First-principles data

With DFT (PBEsol), we obtain for cubic ordered Cs0.5Li0.5TaO3 (space group #225) (remark: doubtful) a hole mass (harmonic mean over directions) of 1.505 m_e.

With DFT (LDA), we obtain for h-BN (space group P63/mmc) (at 3 GPa) (remark: doubtful) a hole mass (harmonic mean over directions) of 0.838 m_e.